We ran GGA-PBEsol on tetragonal NaTaAs2 [I-42d] and found that its single-crystal elastic constant C44 is 1.68 GPa.
When trigonal InAl2As2Bi [P3m1] is calculated with PBEsol+D3, the single-crystal elastic constant C44 is 23.42 GPa, the ν_VRH is 0.299, the polycrystalline longitudinal sound velocity is 4.178 km s⁻¹, the shear sound speed (polycrystalline) is 2.236 km s⁻¹ and the Debye temperature derived from elastic moduli is 246.9 K.